Crystal & Symmetry & System & Theory & Remark & Result \\
\hline
HfPtGe$_2$ & Pmn2$_1$, No. 31 & (010) surface plane, film 11.5 angstroms in thickness & r²SCAN & - & work function 3.87 eV \\
Cu2Sb & - & (001) film, about 12 Å thick, with Pb for the outermost Sb & GGA-PBE & - & work function 3.95 eV \\
Sr$_2$N & R$\bar{3}$m, No. 166 & (11$\bar{2}$0) surface plane, film 5.7 angstroms in thickness & GGA-PBE & doubtful: it includes the strain energy of another functional's geometry & surface energy 0.64 J/m2 \\
ScTaFeCo & P4mm, No. 99 & (110) surface plane, film 8.7 angstroms in thickness & LDA & - & density of states within about 0.2 eV of the Fermi level 0.788 states/eV per atom; largest spin moment on one atom 0.000 μB \\
A-type Lu2O3 & P-3m1 & Pb substituting for Lu, under -1.5% of biaxial strain in the (0001) plane, 1 in 12 & GGA-PBEsol & - & substitution energy 7.26 eV \\
ordered Hf$_{0.5}$Zr$_{0.5}$S$_2$ & P2/m, No. 10 & two-dimensional (2D) nanosheet, number of layers: 1 & LDA & - & theoretical band gap 0.97 eV \\
Pd$_4$S & P$\bar{4}$2$_1$c, No. 114 & (100) surface plane, film 7.7 angstroms in thickness & GGA-PBEsol & - & density of states within about 0.2 eV of the Fermi level 0.634 states/eV per atom \\
ordered Ga$_{0.5}$Al$_{0.5}$As & P3m1, No. 156 & Zn atom occupying a Ga lattice site (Zn$_{Ga}$) (site 3 of 3), 1 of 9 replaced & r²SCAN & doubtful: it includes the strain energy of another functional's geometry & substitution energy 0.89 eV \\
ordered GaSe$_{0.75}$S$_{0.25}$ & P3m1, No. 156 & - & PBE+D3(BJ) & - & lattice constant a 3.736 Å; lattice constant c 15.91 Å \\
B1 ScSe & - & (001) surface plane, film 5.4 angstroms in thickness & GGA-PBEsol & - & density of states within about 0.2 eV of the Fermi level 0.520 states/eV per atom \\
zinc-blende InSb & - & (110) surface plane, film 13.7 angstroms in thickness & LDA & - & mean distance to the nearest neighbour 2.783 Å; distance between the film's outermost nuclei 11.99 Å; shortest distance between two atoms 2.769 Å \\
Be$_5$ZnO$_6$ & P31m, No. 157 & - & GGA-PBE & - & highest zone-centre vibration of the computed cell 811.3 cm⁻¹; energy of mixing from BeO and ZnO in the P63mc structure 42.75 meV/atom \\
Ge$_4$Si$_3$C & P3m1, No. 156 & - & LDA & doubtful: it includes the strain energy of another functional's geometry & formation energy 0.34 eV/atom \\
ordered Cd$_{0.5}$Zn$_{0.5}$Ga$_2$O$_4$ & C2/m, No. 12 & - & MACE-MPA-0 (machine-learned potential) & - & formation energy -1.76 eV/atom \\
Ti$_2$CoNiSi$_2$ & P2$_1$/m, No. 11 & - & GGA-PBEsol & doubtful: it includes the strain energy of another functional's geometry & formation energy -0.89 eV/atom \\
ordered In$_{0.5}$Al$_{0.5}$Sb & R3m, No. 160 & (11$\bar{2}$0) surface plane, film 4.5 angstroms in thickness & GGA-PBEsol & - & ionization energy 5.03 eV \\